First-principles data

Within r2SCAN meta-GGA, tetragonal intermetallic Hf₅ZrZn₄ (No. 123) is found to have an ε1 at 633 nm of 3.4 and an absorptive part ε2 of the complex permittivity for 633 nm light of 25.

monoclinic intermetallic Ca₃Ni₂Zn₄ (No. 12) was studied in r2SCAN meta-GGA, where its ε1 at 633 nm equals -9.1 and its absorptive part ε2 of the complex permittivity for 633 nm light equals 14.

Within r2SCAN meta-GGA, monoclinic scandium gallium oxide Sc₄Ga₂O (No. 11) is found to have an ε1 at 633 nm of -3.7 and an absorptive part ε2 of the complex permittivity for 633 nm light of 15.

Within r2SCAN meta-GGA, rhombohedral intermetallic Sr₂MgRhZn₆ (No. 166) is found to have an ε1 at 633 nm of -12 and an absorptive part ε2 of the complex permittivity for 633 nm light of 9.8.